Compound; Case; Theory; Remark; Molecular adsorption energy (negative if bound) [eV]
bare TiN(100) slab; "MoO2Cl2 adsorbed on a full inhibitor layer of trichloro(propyl)silane (bound by Si(nPr)Cl3 → SiC3H7Cl2* + Cl*; 1.7 per nm²), less one molecule per cell,, supercell area of 1.78 nm²"; optB88-vdW//r2SCAN+rVV10; "not checked against measurements; its electronic state is in doubt"; -3.91
clean W(110); "HfCl4 adsorbed on a full inhibitor layer of trimethylamine (bound by NMe3 → C3H8N* + ½ H2; 3.4 per nm²), supercell area of 1.48 nm²"; r2SCAN+rVV10; "not checked against measurements; it binds more strongly between the inhibitors"; -0.52
non-crystalline SiO2 with 4.1 surface OH groups per square nanometer; "MoO2Cl2 adsorbed on a full inhibitor layer of (3-aminopropyl)triethoxysilane (bound by APTES + H* → SiC7H18NO2* + C2H6O; 1.4 per nm²), supercell area of 1.45 nm²"; r2SCAN+rVV10; "not checked against measurements; one patch of a glass that a learned potential made; the slab has a lower form"; -1.00
amorphous Si3N4 with 4.3 NH2 and 4.3 NH per nm²; dicarbonyl(methylcyclopentadienyl)(nitrosyl)molybdenum adsorbed, 1.16 nm² cell; r2SCAN+rVV10; "not checked against measurements; one patch of a glass that a learned potential made; the slab has a lower form"; -0.87
amorphous Al2O3 with 7.2 OH per nm²; "isopropoxodimethylaluminium adsorbed on a full inhibitor layer of bis(dimethylamino)dimethylsilane (bound by SiMe2(NMe2)2 + H* → SiC4H12N* + C2H7N; 1.8 per nm²), 1.11 nm² cell"; optB88-vdW//r2SCAN+rVV10; "not checked against measurements; one patch of a glass that a learned potential made; the slab has a lower form"; -1.98
non-crystalline HfO2 with 6.7 surface OH groups per square nanometer; "HfCl4 adsorbed on a full inhibitor layer of (dimethylamino)trimethylsilane (bound by SiMe3(NMe2) + H* → SiC3H9* + C2H7N; 2.5 per nm²), less one molecule per cell,, supercell area of 1.19 nm²"; rev-vdW-DF2//r2SCAN+rVV10; "not checked against measurements; includes a rearrangement of the surface; one patch of a glass that a learned potential made"; -2.06
clean Ru(0001); "triethylaluminium adsorbed on a full inhibitor layer of aniline (bound by aniline → C6H6N* + ½ H2; 1.9 per nm²), less one molecule per cell,, supercell area of 1.57 nm²"; rev-vdW-DF2//r2SCAN+rVV10; not checked against measurements; -2.21